First-principles data

PET-OMat-S (machine-learned potential) predicts that orthorhombic In<sub>4</sub>P<sub>2</sub>NSb [#25] has a θ<sub>D</sub> from the mean sound velocity of 255.3 K. r2SCAN predicts that tetragonal Cu<sub>3</sub>Ni<sub>4</sub> [#139] (remark: doubtful) has a lowest zone-centre optic mode frequency (negative when imaginary) of 125.4 1/cm.